DFT results

Task: estimate the DD-PBE0 on HSE06 geometries result for the V_Al-N_O associate in corundum (Al2O3) (charge -3, spin 1/2, about C1 symmetry, nucleus: Al with 1 N at 1.82 Å and 5 O at 1.89 to 2.01 Å, 1.82 Å from the atom with the most spin) (remark: the isotropic part lacks core polarization).
Answer: ²⁷Al isotropic hyperfine coupling constant -41.2 MHz and ²⁷Al anisotropic hyperfine constant b (A∥ = a + 2b) -0.91 MHz

Task: estimate the PBEsol on HSE06 geometries result for As on N's site in wurtzite AlN in P63mc (charge +3, spin 1/2, about C1 symmetry, nucleus: Al with 3 N at 1.83 to 1.87 Å and 1 As at 2.28 Å, 2.28 Å from the atom with the most spin) (remark: the isotropic part lacks core polarization).
Answer: ²⁷Al isotropic hyperfine coupling constant -10.6 MHz and ²⁷Al anisotropic hyperfine constant b (A∥ = a + 2b) 0.33 MHz